{"compound": "amorphous InGaZnO4 (cooled at 3 K/ps)", "system": "O atom (bonded to 1 In, 2 Ga and 1 Zn; 2.79 Å from the defect) at an O vacancy holding one H (charge +1; as H on metal; the missing O was bonded to 2 Ga and 1 Zn; nearest metals Ga at 1.8 Å, Ga at 2.0 Å, Zn at 2.7 Å, Zn at 2.9 Å and Zn at 3.2 Å)", "method": "DFT-r2SCAN", "remark": "such values missed their lab check; a learned potential made the glass", "¹⁷O C_Q [MHz]": 2.24, "EFG tensor asymmetry": 0.52}